First-principles data

crystal	symmetry	case	method	remark	result
ScCuSe$_2$ (11$\bar{2}$0) surface	P3m1	15.5-Å-thick slab	r2SCAN+SOC	doubtful: it includes the strain energy of another functional's geometry	surface energy per unit area 0.6 J/m2
Fe$_2$Al (001) surface	I4$_1$/amd	11.2-Å-thick slab	HSE06	-	calculated E$_{gap}$ 0.0 eV
CuGe$_2$P$_3$	Imm2	neutral P interstitial, 30-atom simulation cell	r2SCAN	-	DOS within ~0.4 eV of E$_F$ 0.130 states/eV per atom
Ca$_2$Cu$_3$ZnGa$_4$	P$\bar{4}$m2	Al replacing Ga (site 3 of 3), substitution level 1/16	HSE06	doubtful: the cells may differ in a second way, such as a distortion that only some of them made, so their differences needn't come from the stated change	DOS within ~0.4 eV of E$_F$ 0.342 states/eV per atom
Ti5TaIn4	P4/mmm	(101) surface, 11.7 Å film	r2SCAN	-	surface energy per unit area 1.7 J/m2
Sn$_5$Ge$_8$Si	Imm2	In replacing Ge (site 6 of 8), substitution level 1/16	PBEsol	-	DOS within ~0.4 eV of E$_F$ 0.137 states/eV per atom
Mn$_4$FeAl$_5$ (101) surface	P4/mmm	11.0-Å-thick slab	PBEsol	-	magnetic moment 1.1 Bohr magnetons per atom
Sr2Pt4Ga3Si	C222	Ge substituting for Ga (4-fold site), 1 in 9	SOGGA	doubtful: it includes the strain energy of another functional's geometry	substitutional energy 0.1 eV